DFT results

Fe₄Pd₆ZnAg (I4/mmm, #139) was studied in DFT (PBEsol), where its Fe₂Pd₃Zn–Fe₂Pd₃Ag mixing energy (P4/mmm endmembers as reference) equals 4.158 meV per atom, its polycrystalline Poisson's ratio ν (Hill average) equals 0.322, its polycrystalline longitudinal sound velocity equals 5.136 km s⁻¹, its polycrystalline shear wave velocity equals 2.634 km s⁻¹ and its θD^el equals 366.9 K.